Relaxed structures from a DFT study of Cd on Ga's site at the threading screw (c-type) dislocation in GaN (P63mc)

They can include metastable forms and reference structures, such as a clean host or a free molecule. Learned potentials proposed many of the starting structures, and made any amorphous part.

The defect in the dipole's cell (CdGa335N336, charge -1), relaxed in r2SCAN:
672
Lattice="17.5781 -19.2567 2.5678 20.6375 19.2567 -2.5087 0 0 10.3674" pbc="T T T"
N 15.379 13.3 -1.393
N 16.965 10.535 -1.336
N 23.311 10.563 -1.302
N 24.894 13.332 -1.294
N 20.137 10.553 -1.241
N 18.547 13.312 -1.192
N 21.722 13.324 -1.163
N 20.118 16.084 -0.955
N 23.293 16.094 -0.995
Ga 13.748 8.701 -0.913
Ga 26.516 8.732 -0.888
Ga 15.345 11.455 -0.799
Ga 15.34 5.951 -0.652
Ga 24.924 5.981 -0.669
Ga 16.938 8.705 -0.679
Ga 23.328 8.726 -0.662
Ga 24.923 11.478 -0.732
Ga 20.133 8.719 -0.592
Ga 18.535 11.46 -0.618
Ga 21.73 11.47 -0.596
Ga 16.934 14.209 -0.578
Ga 18.536 5.966 -0.499
Ga 21.728 5.981 -0.5
Ga 20.127 14.213 -0.464
Ga 23.321 14.223 -0.512
N 4.252 3.241 -0.256
Ga 16.945 3.215 -0.317
Ga 20.128 3.227 -0.262
Ga 23.292 3.246 -0.317
Ga 18.516 16.959 -0.253
Ga 21.704 16.966 -0.233
Ga 12.196 0.461 0.024
Ga 15.382 0.467 -0.001
Ga 18.563 0.471 0.017
Ga 21.73 0.484 0.032
Ga 24.867 0.511 0.019
N 32.78 3.208 -0.031
N 7.496 3.231 0.058
N 9.263 0.388 0.235
Ga 2.634 2.289 0.223
Ga 17.007 -2.283 0.33
Ga 5.829 2.286 0.35
Ga 23.381 -2.265 0.398
Ga 34.441 2.263 0.352
N 28.242 -3.173 0.494
Ga 13.825 -2.284 0.485
N 9.052 5.951 0.504
N 31.207 5.957 0.464
Ga 26.549 -2.246 0.636
Ga 31.189 2.303 0.68
N 10.618 8.704 0.699
N 29.651 8.733 0.726
Ga 24.977 -5.02 0.794
N 8.948 -3.145 0.775
N 10.737 3.215 0.81
N 29.471 3.181 0.78
Ga 32.854 5.02 0.817
N 7.429 -5.923 0.917
Ga 12.244 -5.024 0.908
Ga 10.634 -2.245 0.939
Ga 9.05 2.384 0.873
Ga 7.393 5.032 0.872
N 28.039 5.976 0.925
N 12.219 5.945 0.976
N 13.79 8.697 1.043
Ga 10.65 -7.772 1.136
Ga 26.568 -7.781 1.086
N 31.376 -3.166 1.142
N 26.475 8.739 1.068
Ga 28.15 -4.996 1.193
Ga 8.985 7.78 1.152
N 15.39 11.438 1.154
N 24.896 11.5 1.223
N 5.814 -3.164 1.313
Ga 29.669 5.003 1.308
N 15.367 5.921 1.305
N 24.887 5.96 1.287
N 16.961 8.687 1.275
N 23.307 8.724 1.292
N 18.552 11.462 1.335
Ga 29.738 -7.786 1.449
Ga 9.063 -4.986 1.361
N 13.796 3.138 1.444
N 26.448 3.173 1.382
Ga 10.581 5.024 1.394
N 20.134 8.707 1.361
N 21.724 11.481 1.357
N 16.979 14.219 1.375
N 23.309 14.254 1.442
Ga 7.476 -7.773 1.494
N 34.522 -3.173 1.509
Ga 29.73 -2.195 1.533
N 18.545 5.934 1.455
N 21.719 5.951 1.455
Ga 12.161 7.788 1.541
Ga 28.106 7.803 1.536
N 20.139 14.236 1.489
N 16.964 3.167 1.64
N 23.305 3.187 1.64
Ga 13.754 10.538 1.649
Ga 31.325 -5.031 1.681
N 7.163 -0.373 1.661
N 28.221 0.346 1.744
N 20.139 3.181 1.694
Ga 26.52 10.566 1.715
N 18.553 16.992 1.7
N 21.717 17.002 1.722
Ga 5.876 -5.032 1.782
N 1.026 -0.409 1.843
N 4.166 -0.39 1.801
N 32.878 -0.376 1.846
Ga 26.516 5.053 1.821
Ga 15.344 7.783 1.844
Ga 15.369 13.256 1.838
Ga 7.397 -2.255 1.887
N 36.07 -0.411 1.903
Ga 28.096 2.292 1.869
Ga 13.748 5.028 1.874
Ga 24.927 7.81 1.852
Ga 16.949 10.527 1.894
Ga 23.332 10.56 1.928
Ga 24.928 13.318 1.935
N 12.249 0.29 1.98
N 15.41 0.395 1.955
N 18.583 0.419 1.973
N 21.766 0.426 1.99
N 24.964 0.415 1.985
Ga 18.542 7.791 2.003
Ga 21.735 7.806 2.008
Ga 20.139 10.546 1.99
Ga 18.544 13.285 2.037
Ga 32.902 -2.291 2.135
N 29.531 -0.279 2.063
Ga 12.227 2.218 2.059
Ga 16.945 5.043 2.106
Ga 23.33 5.062 2.099
Ga 21.734 13.302 2.066
N 18.614 -16.022 2.239
Ga 4.249 -2.28 2.183
N 2.626 2.352 2.179
Ga 20.14 5.053 2.175
Ga 23.323 16.057 2.232
N 15.396 -16.028 2.284
N 17.015 -2.336 2.285
N 20.206 -2.326 2.273
Ga 8.805 0.342 2.308
Ga 15.376 2.288 2.325
Ga 24.919 2.318 2.309
N 34.463 2.347 2.307
N 5.808 2.38 2.299
Ga 20.13 16.042 2.273
N 13.836 -2.361 2.437
N 23.409 -2.323 2.359
Ga 18.556 2.301 2.41
Ga 21.739 2.31 2.416
N 17.003 -13.288 2.49
N 20.215 -13.283 2.504
N 18.613 -5.07 2.49
N 21.811 -5.063 2.542
N 13.788 -13.291 2.633
N 18.61 -10.548 2.602
N 17.012 -7.812 2.629
N 20.214 -7.806 2.619
N 15.419 -5.08 2.586
N 26.641 -2.347 2.615
Ga 2.602 0.462 2.581
Ga 5.718 0.473 2.581
N 31.268 2.43 2.649
N 23.427 -13.288 2.69
N 15.404 -10.552 2.676
N 21.817 -10.545 2.684
Ga 17.003 -0.453 2.709
Ga 20.18 -0.444 2.717
Ga 34.481 0.447 2.663
Ga 31.368 0.549 2.667
Ga 37.655 0.454 2.651
Ga 17.013 -16.973 2.785
N 13.813 -7.815 2.792
N 23.414 -7.801 2.76
N 25.008 -5.052 2.751
Ga 13.844 -0.46 2.758
Ga 23.37 -0.43 2.751
Ga 26.577 -0.43 2.773
N 8.964 2.269 2.829
N 7.423 5.06 2.826
N 32.852 5.097 2.771
N 25.017 -10.55 2.919
N 12.199 -10.538 2.903
N 12.232 -5.091 2.86
N 10.68 -2.422 2.899
Ga 18.606 -14.221 3.049
N 26.602 -7.799 3.042
Ga 18.616 -3.201 2.986
Ga 21.803 -3.188 3.027
Ga 4.205 3.213 2.97
Ga 15.412 -14.228 3.106
Ga 21.794 -14.22 3.142
N 10.609 -7.771 3.094
Ga 15.444 -3.211 3.071
Ga 10.716 -0.536 3.109
N 9.031 7.767 3.11
Ga 17.015 -11.472 3.229
Ga 20.202 -11.465 3.236
Ga 17.028 -5.962 3.206
Ga 20.209 -5.951 3.188
N 28.201 -5.065 3.152
Ga 25.001 -3.167 3.207
Ga 32.907 3.217 3.19
Ga 15.43 -8.723 3.338
Ga 18.614 -8.713 3.256
Ga 21.798 -8.706 3.325
Ga 23.391 -5.941 3.32
N 9.01 -4.992 3.322
Ga 7.378 3.179 3.27
N 29.622 5.058 3.278
Ga 13.824 -11.475 3.375
Ga 23.385 -11.467 3.402
N 29.784 -7.8 3.406
Ga 13.853 -5.976 3.384
Ga 12.302 -3.242 3.366
N 10.626 4.971 3.356
Ga 24.975 -8.71 3.542
N 7.432 -7.753 3.453
N 29.93 -2.488 3.477
N 12.203 7.752 3.499
N 28.061 7.807 3.494
Ga 12.237 -8.71 3.565
Ga 26.558 -5.949 3.613
N 31.417 -5.093 3.63
N 13.789 10.527 3.605
Ga 10.641 -11.479 3.667
Ga 10.655 -5.938 3.724
N 5.845 -4.98 3.74
Ga 28.19 -3.231 3.716
Ga 8.979 5.926 3.728
Ga 31.287 5.95 3.681
N 26.485 10.569 3.67
N 7.431 -2.172 3.846
N 27.95 2.252 3.825
N 13.793 4.986 3.832
N 26.45 5.043 3.776
N 15.374 7.763 3.8
N 24.891 7.804 3.807
N 16.966 10.532 3.847
N 15.382 13.294 3.79
Ga 9.062 -8.701 3.896
Ga 28.149 -8.712 3.873
Ga 29.618 3.234 3.885
Ga 10.572 8.701 3.927
N 20.14 10.55 3.943
N 23.312 10.563 3.882
N 24.896 13.33 3.89
Ga 29.748 -5.966 4.036
Ga 9.079 -3.168 3.98
N 12.241 2.176 4.004
Ga 10.565 3.138 4.003
N 18.55 7.779 3.956
N 21.722 7.795 3.961
Ga 29.7 8.717 3.956
N 18.552 13.305 3.991
N 21.724 13.322 4.021
Ga 7.478 -5.933 4.144
N 32.994 -2.277 4.082
N 4.257 -2.232 4.139
Ga 29.731 -0.701 4.121
N 16.963 5.012 4.06
N 20.135 5.028 4.128
N 23.299 5.041 4.053
Ga 12.152 5.933 4.203
Ga 28.095 5.98 4.153
N 20.123 16.079 4.228
N 23.296 16.092 4.188
N 15.379 2.247 4.279
N 24.865 2.284 4.26
Ga 13.748 8.7 4.271
Ga 26.519 8.729 4.296
Ga 31.393 -3.306 4.39
N 18.553 2.265 4.363
N 21.72 2.276 4.369
Ga 15.346 11.45 4.385
Ga 5.897 -3.178 4.537
N 2.651 0.502 4.534
N 5.853 0.535 4.513
Ga 15.341 5.95 4.532
Ga 24.921 5.986 4.519
Ga 16.94 8.702 4.505
Ga 23.329 8.726 4.522
Ga 24.925 11.476 4.451
N 31.328 0.399 4.616
N 34.509 0.485 4.614
N 37.683 0.492 4.605
Ga 26.504 3.256 4.587
Ga 20.135 8.716 4.592
Ga 18.537 11.455 4.566
Ga 21.732 11.469 4.587
Ga 16.94 14.197 4.607
N 17.017 -16.916 4.741
Ga 34.528 -3.234 4.733
N 13.776 -0.509 4.714
N 16.976 -0.49 4.663
N 20.156 -0.482 4.671
N 23.314 -0.477 4.704
N 26.406 -0.475 4.733
Ga 13.741 3.2 4.667
Ga 18.538 5.964 4.685
Ga 21.73 5.978 4.684
Ga 20.129 14.21 4.72
Ga 23.322 14.221 4.671
N 18.601 -3.226 4.941
Ga 7.508 -0.405 4.9
Ga 28.021 0.524 4.931
N 4.256 3.242 4.927
Ga 16.95 3.214 4.867
Ga 20.139 3.226 4.922
Ga 23.321 3.244 4.864
Ga 18.521 16.952 4.931
N 18.609 -14.172 5.003
N 15.394 -3.231 5.027
N 21.806 -3.221 4.984
Ga 4.26 -0.45 5.034
Ga 21.706 16.964 4.951
N 15.41 -14.175 5.061
N 21.804 -14.166 5.096
N 20.214 -5.962 5.142
Ga 1.061 -0.461 5.072
Ga 32.911 -0.516 5.055
Ga 36.092 -0.473 5.129
N 10.466 -0.406 5.088
N 32.863 3.233 5.128
N 17.01 -11.439 5.182
N 20.212 -11.436 5.189
N 18.613 -8.701 5.209
N 17.008 -5.965 5.16
N 25.02 -3.213 5.167
Ga 12.197 0.461 5.208
Ga 15.384 0.467 5.183
Ga 18.567 0.471 5.201
Ga 21.739 0.484 5.217
Ga 24.884 0.519 5.201
N 7.498 3.231 5.241
N 13.809 -11.435 5.33
N 15.408 -8.702 5.292
N 21.817 -8.702 5.279
N 13.798 -5.961 5.34
N 23.421 -5.961 5.276
N 12.168 -3.206 5.329
N 23.413 -11.448 5.357
N 9.265 0.388 5.419
Ga 2.64 2.289 5.407
Ga 15.426 -16.057 5.507
Ga 18.606 -16.049 5.466
N 12.201 -8.697 5.521
N 25.017 -8.717 5.499
Ga 17.008 -2.283 5.514
Ga 20.197 -2.277 5.501
Ga 5.831 2.286 5.533
Ga 34.48 2.267 5.539
N 10.607 -11.453 5.624
N 26.619 -5.958 5.572
Ga 23.386 -2.259 5.584
N 31.243 5.978 5.634
Ga 17.012 -13.301 5.719
Ga 20.196 -13.294 5.733
N 10.591 -5.933 5.684
Ga 18.612 -5.034 5.72
N 28.247 -3.175 5.675
Ga 13.825 -2.284 5.669
Ga 31.303 2.225 5.732
N 9.052 5.951 5.688
Ga 18.609 -10.543 5.832
N 28.197 -8.728 5.831
Ga 20.206 -7.785 5.849
Ga 15.427 -5.038 5.816
Ga 21.8 -5.025 5.771
Ga 26.568 -2.222 5.819
N 29.613 3.215 5.829
Ga 13.831 -13.297 5.861
Ga 23.378 -13.301 5.916
Ga 15.424 -10.546 5.906
Ga 21.794 -10.541 5.913
N 9.019 -8.696 5.853
Ga 17.02 -7.791 5.86
N 10.619 8.705 5.883
N 29.654 8.73 5.914
Ga 13.833 -7.791 6.022
Ga 23.392 -7.782 5.989
N 29.79 -5.957 5.993
Ga 24.982 -5.011 5.978
N 8.949 -3.146 5.959
N 10.739 3.215 5.994
Ga 32.873 5.015 6.008
Ga 24.979 -10.551 6.146
Ga 12.236 -10.545 6.126
N 7.43 -5.924 6.101
Ga 12.243 -5.025 6.091
Ga 10.634 -2.246 6.122
Ga 9.051 2.385 6.057
Ga 7.394 5.032 6.056
N 28.04 5.974 6.094
N 12.219 5.946 6.16
N 13.79 8.697 6.227
Ga 10.649 -7.773 6.321
Ga 26.567 -7.78 6.269
N 31.386 -3.18 6.323
Ga 8.985 7.781 6.336
N 26.479 8.736 6.25
N 15.39 11.438 6.338
Ga 28.15 -4.997 6.378
N 24.896 11.499 6.406
Ga 9.063 -4.987 6.545
N 5.815 -3.164 6.496
N 26.49 3.176 6.542
Ga 29.709 5.042 6.479
N 15.368 5.921 6.489
N 24.897 5.955 6.474
N 16.961 8.687 6.459
N 20.135 8.707 6.545
N 23.31 8.722 6.475
N 18.553 11.462 6.52
N 21.724 11.48 6.541
Ga 29.738 -7.788 6.633
N 13.797 3.138 6.628
Ga 10.581 5.025 6.577
N 18.547 5.934 6.639
N 21.724 5.948 6.639
N 16.978 14.22 6.561
N 23.309 14.254 6.626
Ga 7.477 -7.773 6.679
N 34.536 -3.192 6.689
Ga 29.738 -2.215 6.717
Ga 12.161 7.788 6.724
Ga 28.109 7.796 6.73
N 20.139 14.236 6.673
N 7.165 -0.373 6.845
N 16.967 3.167 6.824
N 23.328 3.183 6.819
Ga 13.754 10.538 6.833
Ga 31.328 -5.04 6.866
N 28.267 0.348 6.895
N 20.147 3.18 6.877
Ga 26.521 10.564 6.899
N 18.549 16.993 6.885
N 21.715 17.002 6.906
Ga 5.877 -5.033 6.966
N 1.032 -0.411 7.027
N 4.169 -0.391 6.984
N 32.924 -0.433 7.015
Ga 26.532 5.054 7.013
Ga 15.344 7.784 7.028
Ga 24.93 7.809 7.037
Ga 15.368 13.256 7.022
Ga 7.398 -2.255 7.071
N 36.084 -0.42 7.087
N 15.411 0.395 7.139
Ga 28.096 2.273 7.087
Ga 13.749 5.028 7.058
Ga 16.949 10.527 7.078
Ga 23.333 10.559 7.112
Ga 24.928 13.318 7.118
N 29.548 -0.305 7.231
N 12.25 0.29 7.163
N 18.586 0.419 7.156
N 21.772 0.426 7.174
N 24.978 0.415 7.165
Ga 12.228 2.219 7.242
Ga 18.542 7.791 7.187
Ga 21.737 7.805 7.192
Ga 20.139 10.546 7.174
Ga 18.543 13.286 7.222
Ga 32.919 -2.324 7.322
Ga 16.947 5.042 7.29
Ga 23.336 5.059 7.283
Ga 21.733 13.302 7.25
N 18.624 -16.02 7.421
Ga 4.25 -2.28 7.367
N 2.632 2.351 7.363
Ga 20.142 5.052 7.358
Ga 23.321 16.058 7.415
N 15.422 -16.024 7.462
N 17.016 -2.335 7.469
N 20.208 -2.325 7.457
N 23.413 -2.321 7.542
Ga 8.806 0.342 7.492
Ga 15.378 2.288 7.509
Ga 24.944 2.315 7.507
N 34.51 2.333 7.494
N 5.811 2.379 7.483
Ga 20.127 16.043 7.456
N 13.836 -2.361 7.621
Ga 18.561 2.301 7.592
Ga 21.75 2.311 7.598
N 31.449 2.302 7.627
N 17.01 -13.286 7.673
N 20.218 -13.282 7.688
N 18.614 -5.069 7.674
N 21.812 -5.061 7.726
N 13.8 -13.285 7.819
N 18.613 -10.546 7.785
N 17.013 -7.81 7.813
N 20.215 -7.805 7.802
N 15.42 -5.078 7.77
N 26.65 -2.329 7.794
Ga 34.492 0.435 7.843
Ga 2.605 0.462 7.765
Ga 5.719 0.473 7.765
Ga 31.406 0.473 7.817
Ga 37.661 0.452 7.835
N 23.428 -13.288 7.873
N 15.408 -10.549 7.859
N 21.818 -10.544 7.867
N 23.415 -7.798 7.944
N 25.011 -5.047 7.932
Ga 13.845 -0.46 7.941
Ga 17.005 -0.452 7.892
Ga 20.184 -0.443 7.9
Ga 23.377 -0.428 7.936
Ga 17.028 -16.973 7.968
N 13.815 -7.812 7.975
N 12.232 -5.09 8.044
Ga 26.595 -0.4 7.975
N 8.966 2.269 8.012
N 7.424 5.06 8.01
N 32.857 5.073 7.966
N 12.204 -10.531 8.082
N 25.017 -10.549 8.102
N 10.68 -2.422 8.082
Ga 18.611 -14.22 8.233
N 26.602 -7.798 8.226
Ga 18.617 -3.2 8.169
Ga 21.806 -3.186 8.211
Ga 4.208 3.213 8.154
Ga 15.421 -14.226 8.289
Ga 21.796 -14.219 8.326
N 10.609 -7.77 8.278
N 28.199 -5.063 8.336
Ga 15.444 -3.21 8.255
Ga 10.717 -0.536 8.292
N 9.032 7.767 8.294
Ga 17.018 -11.471 8.412
Ga 20.204 -11.464 8.42
Ga 18.615 -8.711 8.439
Ga 17.029 -5.96 8.389
Ga 20.21 -5.95 8.371
Ga 25.009 -3.158 8.387
Ga 32.926 3.18 8.358
N 29.631 5.185 8.393
Ga 15.431 -8.72 8.521
Ga 21.799 -8.705 8.509
Ga 23.394 -5.938 8.502
N 9.01 -4.991 8.506
Ga 12.302 -3.242 8.549
Ga 7.379 3.18 8.454
N 10.626 4.971 8.539
Ga 13.828 -11.471 8.558
Ga 23.385 -11.466 8.586
N 7.432 -7.753 8.636
N 29.784 -7.799 8.59
Ga 13.854 -5.974 8.567
Ga 12.24 -8.705 8.748
Ga 24.975 -8.709 8.726
N 29.928 -2.495 8.659
N 12.203 7.753 8.682
N 28.051 7.817 8.685
Ga 26.557 -5.948 8.797
N 31.417 -5.093 8.815
N 13.789 10.529 8.789
Ga 10.654 -11.468 8.857
Ga 10.654 -5.937 8.908
N 5.845 -4.98 8.924
Ga 28.188 -3.226 8.9
Cd 29.759 3.063 8.925
Ga 8.979 5.927 8.912
Ga 31.282 5.962 8.863
N 26.482 10.573 8.854
N 7.43 -2.172 9.03
N 27.723 2.076 9.011
N 13.793 4.986 9.015
N 26.457 5.03 8.969
N 15.374 7.764 8.984
N 24.89 7.803 8.991
Ga 9.062 -8.701 9.081
Ga 28.149 -8.711 9.057
N 18.549 7.781 9.14
N 21.719 7.798 9.144
Ga 10.572 8.701 9.11
Ga 29.7 8.716 9.134
Ga 29.747 -5.965 9.219
Ga 9.079 -3.168 9.164
N 12.239 2.176 9.187
Ga 10.564 3.138 9.186
N 16.961 5.013 9.244
N 23.294 5.042 9.236
Ga 7.477 -5.933 9.328
N 32.988 -2.277 9.273
N 4.256 -2.232 9.323
Ga 29.71 -0.697 9.294
N 20.131 5.03 9.311
Ga 28.118 5.968 9.328
Ga 12.152 5.933 9.387
N 15.376 2.247 9.462
N 18.545 2.265 9.546
N 24.812 2.277 9.453
Ga 31.387 -3.303 9.575
N 21.699 2.274 9.55
Ga 5.896 -3.177 9.721
N 2.647 0.502 9.718
N 5.85 0.535 9.697
N 16.973 -0.49 9.846
N 31.289 0.395 9.783
N 34.489 0.481 9.8
N 37.673 0.492 9.79
Ga 26.468 3.234 9.794
N 17.033 -16.919 9.925
Ga 34.522 -3.23 9.92
N 13.775 -0.508 9.897
N 20.149 -0.484 9.854
N 23.298 -0.484 9.887
N 26.362 -0.532 9.94
Ga 13.739 3.201 9.85
N 18.598 -3.227 10.124
Ga 7.506 -0.405 10.084
Ga 27.97 0.474 10.142
N 15.416 -14.178 10.245
N 18.612 -14.173 10.187
N 15.393 -3.23 10.211
N 21.801 -3.225 10.167
Ga 32.876 -0.495 10.24
Ga 4.257 -0.449 10.218
N 21.806 -14.166 10.28
N 17.007 -5.966 10.344
N 20.212 -5.964 10.326
N 25.006 -3.232 10.348
Ga 1.054 -0.46 10.256
Ga 36.079 -0.471 10.312
N 10.465 -0.406 10.272
N 17.012 -11.439 10.366
N 20.212 -11.436 10.373
N 18.613 -8.702 10.392
N 13.811 -11.439 10.513
N 23.413 -11.448 10.54
N 15.408 -8.702 10.476
N 21.816 -8.704 10.463
N 13.799 -5.958 10.523
N 23.417 -5.967 10.459
N 12.168 -3.205 10.513
Ga 15.446 -16.059 10.694
Ga 18.615 -16.049 10.651
N 12.206 -8.689 10.705
N 25.017 -8.717 10.683
Ga 20.194 -2.278 10.684
N 10.627 -11.432 10.812
N 26.619 -5.959 10.757
Ga 17.015 -13.301 10.902
Ga 20.197 -13.294 10.917
N 10.591 -5.932 10.868
Ga 18.612 -5.034 10.903
Ga 13.831 -13.304 11.042
Ga 18.609 -10.543 11.016
N 9.019 -8.693 11.037
N 28.198 -8.728 11.014
Ga 17.02 -7.791 11.043
Ga 20.206 -7.786 11.032
Ga 15.428 -5.037 11
Ga 21.798 -5.028 10.955
Ga 23.379 -13.301 11.1
Ga 15.426 -10.548 11.089
Ga 21.794 -10.542 11.096
Ga 13.836 -7.788 11.206
Ga 23.39 -7.786 11.173
N 29.791 -5.954 11.176
Ga 24.979 -10.552 11.33
Ga 12.246 -10.535 11.313
